Simulation summary

Calculations on a polar o-phase (Pca21) Hf0.5Zr0.5O2 (001) film with 3 layers of metal ions and vacuum on both sides (clean slab, c as the polar axis, Hf layers alternating with Zr layers) with r²SCAN+rVV10 (remark: not checked against measurements; it may have no barrier to the lower form; only metastable) yield an effective coordination number in cation layer 1 (counted from the polarization's positive face) of 4.7, an effective coordination number in cation layer 2 (counted from the polarization's positive face) of 6.2 and an effective coordination number in cation layer 3 (counted from the polarization's positive face) of 5.0. With r²SCAN+rVV10, we obtain for a polar o-phase (Pca21) HfO2 (001) film with 6 layers of metal ions and vacuum on both sides (polar axis: c, cell area: 26 Å², H2O uptake: 3 per face per cell, face labels: as-cut polarization) (remark: not checked against measurements; the film left that phase as it relaxed, and what it became depends on the search) an effective coordination number in cation layer 1 (counted from the polarization's positive face) of 6.8, an effective coordination number in cation layer 2 (counted from the polarization's positive face) of 6.8, an effective coordination number in cation layer 3 (counted from the polarization's positive face) of 6.8, an effective coordination number in cation layer 4 (counted from the polarization's positive face) of 6.8, an effective coordination number in cation layer 5 (counted from the polarization's positive face) of 6.8 and an effective coordination number in cation layer 6 (counted from the polarization's positive face) of 6.8. With r²SCAN+rVV10, we obtain for a t-ZrO2 (112) slab in vacuum (P42/nmc, 8 cation layers) (reference cell for hkl: 3.6 × 3.6 × 5.2 Å, adsorbate loading per face: 3 H2O per 37 Å²) (remark: not checked against measurements; it may have no barrier to the lower form; only metastable) an effective coordination number in cation layer 1 (counted from the surface, mean of both faces) of 5.9, an effective coordination number in cation layer 2 (counted from the surface, mean of both faces) of 6.4, an effective coordination number in cation layer 3 (counted from the surface, mean of both faces) of 6.4 and an effective coordination number in cation layer 4 (counted from the surface, mean of both faces) of 6.4. Calculations on the 10-cation-layer rutile (P42/mnm) TiO2(001) slab in vacuum (8 adsorbed H2O per face in a 2×2 cell (84 Å²)) with r²SCAN+rVV10 (remark: not checked against measurements) yield an effective coordination number in cation layer 1 (counted from the surface, mean of both faces) of 5.2, an effective coordination number in cation layer 2 (counted from the surface, mean of both faces) of 5.8, an effective coordination number in cation layer 3 (counted from the surface, mean of both faces) of 5.9, an effective coordination number in cation layer 4 (counted from the surface, mean of both faces) of 5.9 and an effective coordination number in cation layer 5 (counted from the surface, mean of both faces) of 6.0.